Simulation summary

amorphous Ta2O5 substrate (OH density 4.7/nm²) after the Ru(EtCp)2 precursor chemisorbs on O-H* and loses one ligand as EtCpH to leave O-Ru(EtCp)*, reaction Ru(EtCp)* + H2 → RuH* + EtCpH, 1.27 nm² supercell, gas pressure 10 Pa by transition-state theory on optB88-vdW//r2SCAN+rVV10 (remark: not checked against measurements; a lower path may exist; a structure isn't fully relaxed; one patch of a glass that a learned potential made; other bonds change too; the adsorbed molecule has a nearly broken bond; the product can fall back, so it assumes a further step that takes 1 s; the saddle covers only part of the step; the slab has a lower form; with estimated vibrations) => log10 of the net turnover frequency in s⁻¹ at 150 °C, neglecting competing reactions -16.3, log10 of the net turnover frequency in s⁻¹ at 250 °C, neglecting competing reactions -15.4, log10 of the net turnover frequency in s⁻¹ at 350 °C, neglecting competing reactions -14.8, log10 of the net turnover frequency in s⁻¹ at 450 °C, neglecting competing reactions -14.4
antipolar Pbca polymorph of ZrO2 co-substituted with lanthanum (6.25% of metal sites) and gallium (6.25% of metal sites) and compensated by oxygen vacancies (3.12% of oxygen sites), 0 GPa, Zr28La2Ga2O62 quasirandom supercell, single configuration by r2SCAN+rVV10 (remark: not checked against measurements) => min(apc, bpc, cpc) 5.076 Å, intermediate pseudo-cubic cell parameter 5.136 Å, longest edge of the pseudocubic cell 5.230 Å
non-crystalline In-Ga oxide of metal composition In:Ga = 3:1, In atom (bonded to 6 O; 3.07 Å from the defect) at an O vacancy (charge +2; the missing O was bonded to 4 In; nearest metals In at 2.4 Å, In at 2.5 Å, In at 2.6 Å, In at 3.1 Å and In at 3.2 Å) by r²SCAN (remark: not checked against measurements; a learned potential made the glass; includes a lasting rearrangement of the glass; without the cell's charged background, about 0.2 eV higher per unit of positive charge; with the core hole its sign may differ) => In 1s XPS binding energy shift (initial-state approximation) referenced to the mean of all In sites in the defect-free film 0.15 eV, initial-state In 1s core-level binding energy shift relative to the same atom in the defect-free structure -0.12 eV
P21/c monoclinic phase of Hf0.5Zr0.5O2 with Sr dopants at 3.12% of cation sites and charge-neutralizing O vacancies at 1.56% of sites, 0 GPa, Zr16Hf15SrO63 quasirandom supercell, single configuration by HSE (remark: not checked against measurements) => computed bandgap energy (counting any defect levels) 5.4 eV
aqueous-phase hydrolysis of the Zr-O linkage by H3O⁺ in the ZrF3-OZr(OH)3 cluster representing ZrO2, hydrolysis in 1 M etchant with 3 extra explicit solvent waters by PBE0-D3(BJ)/SMD//B3LYP-D4 (remark: this method missed its lab check; includes the metal's uptake of water; the metal may hold too few waters; forms with a further bridge, which can be much lower, were left out) => G(reactant complex) − G(separated reactants) at 25 °C -89.0 kJ mol⁻¹, ΔG‡ (Zr–O cleavage, 25 °C, vs. separated reactants) -41.9 kJ mol⁻¹, Gibbs energy ΔG of the post-reactive complex relative to the reactants at infinite separation (25 °C) -67.2 kJ mol⁻¹
heavily arsenic-doped Si3Ge (P-4m2) with 4.17% silicon-site substitution (1.5×10²¹ cm⁻³), ordered alloy, periodic array of neutral dopants, site beside 2 Si and 2 Ge, at the undoped r2SCAN lattice, site symmetry mm2 by r²SCAN (remark: not checked against measurements; another form is close in energy, and other methods may prefer it) => mean nearest-neighbour distance of arsenic 2.458 Å, minimum nearest-neighbour distance of As 2.426 Å, longest first-neighbour distance around the arsenic atom 2.489 Å, As off-center displacement 0.01 Å, mean nearest-neighbour distance at the substitution site in the pristine host 2.379 Å
Si0.5Ge0.5(100)-(2×1) with one Cl per dimer atom, etch step (*Ge)(*Si)SiCl2 + HCl(g) → (*Si)SiCl3 + *GeH (HCl breaking the Si-Ge back bond; once the site has reacted with 1 Cl2), cell area 1.22 nm² by rev-vdW-DF2//r2SCAN+rVV10 (remark: r2SCAN+rVV10 missed its lab check on barriers; a lower path may exist; includes the strain of a crowded layer; one random arrangement of the alloy) => activation barrier relative to the adsorbed state 1.64 eV, ETS relative to the separated reactants 1.47 eV, max_(i<j) (Ej − Ei) along the reaction path 1.64 eV
gas-phase dissociation Zr(CH2Ph)Cl3 → Zr(CH2Ph)Cl2 + Cl by PBE0-D3(BJ)//ωB97X-D3(BJ) (remark: not checked against measurements) => bond dissociation energy (BDE) at 0 K 4.69 eV